Simulation summary

r2SCAN run on tetragonal K3Ta2NbO9 (P4/mmm, No. 123), under +4.5% shear between [100] and [001] finished: computed min. direct gap = 2.525 eV
HSE06 run on tetragonal Hf2ZrTiO8 (I-4, No. 82), +2.4% isotropic strain within the (100) plane finished: computed min. direct gap = 5.297 eV